{"compound": "IrV₂C", "space_group": "R3m", "system": "uniaxial strain ε = +1% along [11-20]", "method": "hybrid DFT (HSE06)", "average DOS within approximately ±0.2 eV of the Fermi level [states/eV per atom]": 0.246, "mean Fermi velocity ⟨vF⟩ [10⁵ m/s]": 5.002, "strain-induced change in total energy [meV per atom]": 1.641, "longitudinal stress in uniaxial tension (+) or compression (−) [GPa]": 4.654}
{"compound": "Co2CrTe4", "space_group": "P-42m", "method": "BEEF-vdW", "remark": "not the ground state; doubtful", "average DOS within approximately ±0.2 eV of the Fermi level [states/eV per atom]": 0.802, "DOS spin polarization near EF [%]": 38.65, "polycrystalline shear modulus in the Voigt-Reuss-Hill approximation [GPa]": 6.58, "aggregate Young's modulus Y (VRH) [GPa]": 17.02, "C11 [GPa]": 38.15, "C12 [GPa]": 1.83}
{"compound": "AuCu₂Y₂Ca", "space_group": "I4mm", "system": "constrained to the CaY₂Pt₂Au lattice", "method": "DFT (r2SCAN)", "remark": "without LO-TO splitting", "maximum zone-center phonon frequency (no LO-TO splitting) [cm⁻¹]": 204}
{"compound": "Al₄Cu₅Hf", "space_group": "P4/mmm", "method": "HISS", "volume [Å^3/atom]": 14}